Calculated properties

## Ag$_{2}$In$_{2}$Zr$_{2}$TeSe$_{5}$ in Pm, no. 6
DFT-HSE06 results
remark: doubtful: it includes the strain energy of another functional's geometry
alloy formation enthalpy from the P21/m parent compounds AgInZrTe$_{3}$ and AgInZrSe$_{3}$: 20.85 meV atom⁻¹